The reaction B-N + HCl → B-Cl + H-N of one molecule with one B-N bond in sp²-bonded a-BN (at one 1.51 Å B–N bond chosen for a low-energy product, with the attacked B bonded to 3 N and the leaving N bonded to 3 B at 105° and 135° to the bond, in the product) was studied in r2SCAN+rVV10 (remark: the glass is a bond-switching model; the molecule splits at another bond first), where its attacked-B Bader charge equals 2.22 e, its atoms-in-molecules (AIM) net charge of the leaving nitrogen equals -1.91 e, its net atomic charge of the molecule's Cl from Bader analysis equals -0.74 e and its AIM charge on the hydrogen atom being transferred equals 0.42 e.
The reaction B-O + HCl → B-Cl + H-O of one molecule with one B-O bond in borosilicate glass with four B to 15 Si (modelled as Si30B8O72) (at one 1.37 Å bond picked as typical, with the attacked B bonded to 3 O, and the leaving O to 1 B and 1 Si at an angle of 131° to the bond, at the transition state) was studied in r2SCAN+rVV10 (remark: the glass is a bond-switching model; the highest of 2 saddles), where its attacked-B Bader charge equals 2.36 e, its atoms-in-molecules (AIM) net charge of the leaving oxygen equals -1.54 e, its net atomic charge of the molecule's Cl from Bader analysis equals -0.65 e and its AIM charge on the hydrogen atom being transferred equals 0.64 e.